Zn6Rh [Cmmm] by DFT-r2SCAN => absorption cross section per unit volume of a small sphere in water from 400 to 700 nm 15 μm²/μm³, absorption cross section per unit volume of a small sphere in water from 700 to 1350 nm 5.8 μm²/μm³
Ga2Pt2ScCa [P-3m1] by DFT-r2SCAN => absorption cross section per unit volume of a small sphere in water from 400 to 700 nm 19 μm²/μm³, absorption cross section per unit volume of a small sphere in water from 700 to 1350 nm 7.2 μm²/μm³
Ta3Nb3Pd2 [C2/m] by DFT-r2SCAN => absorption cross section per unit volume of a small sphere in water from 400 to 700 nm 13 μm²/μm³, absorption cross section per unit volume of a small sphere in water from 700 to 1350 nm 3.5 μm²/μm³
GaIrHfMg [F-43m] by DFT-r2SCAN => absorption cross section per unit volume of a small sphere in water from 400 to 700 nm 13 μm²/μm³, absorption cross section per unit volume of a small sphere in water from 700 to 1350 nm 5.4 μm²/μm³
AlZn2Pd [P6_3/mmc] by DFT-r2SCAN => absorption cross section per unit volume of a small sphere in water from 400 to 700 nm 14 μm²/μm³, absorption cross section per unit volume of a small sphere in water from 700 to 1350 nm 6.4 μm²/μm³
SnPd5Sc6 [Cmmm] by DFT-r2SCAN => absorption cross section per unit volume of a small sphere in water from 400 to 700 nm 25 μm²/μm³, absorption cross section per unit volume of a small sphere in water from 700 to 1350 nm 8.5 μm²/μm³
Zn2Cu5Ni [P4/mmm] by DFT-r2SCAN => absorption cross section per unit volume of a small sphere in water from 400 to 700 nm 25 μm²/μm³, absorption cross section per unit volume of a small sphere in water from 700 to 1350 nm 2.8 μm²/μm³
Y3Pd2Au [P21/m] by DFT-r2SCAN => absorption cross section per unit volume of a small sphere in water from 400 to 700 nm 24 μm²/μm³, absorption cross section per unit volume of a small sphere in water from 700 to 1350 nm 6.7 μm²/μm³